Calculated properties

- (110) CaB6 surface in Pm-3m, 14.7-Å-thick slab: DFT (LDA) work function Φ 5.33 eV [measured: CaB6 (Pm-3m): work function 2.86 eV (Richardson constant 2.6 A/cm2K2)]